Computed values

| Formula | Symmetry | Method | Result |
|---|---|---|---|
| CuMnPt$_{6}$ | Fm$\bar{3}$m | r²SCAN + spin-orbit coupling | orbital moment per Mn atom (M ∥ c) 0.031 μ_B; orbital moment per Pt atom (M ∥ c) 0.000 μ_B; orbital moment μ$_{L}$ of Mn for spins parallel to the a axis 0.036 μ_B |
| CuHg2InS4 | Pmn21 | r2SCAN | EFG tensor eigenvalue V$_{zz}$ for Hg -4.73 ×10²¹ V/m²; η$_{Q}$(Hg) 0.55 |